crystal	symmetry	theory	result
orthorhombic Ga8Pt3Sr3	Immm	r2SCAN	absorption of a small sphere in water (400 to 700 nm) 15 μm²/μm³; absorption of a small sphere in water (700 to 1350 nm) 4.7 μm²/μm³
triclinic NaO14P4Ti2	P1	r2SCAN+U shifted to the HSE06 gap	refractive index at long wavelengths 1.72; electronic permittivity 2.97; refractive index at 589 nm 1.68; birefringence at long wavelengths 0.050; birefringence at 589 nm 0.154; onset of direct absorption at 1 per μm 1.96 eV